Simulation summary

CH3CH2O adsorbed on the (0001) surface of Ru precovered with 1.9 chd per nm², 1.59 nm² cell, chd: 1,3-cyclohexadiene by r2SCAN+rVV10//rev-vdW-DF2 (remark: the same calculation in rev-vdW-DF2 missed its lab check on clean surfaces; the clean surface's cell may differ in width) → ΔE_ads relative to the clean surface (positive = weaker adsorption) 0.23 eV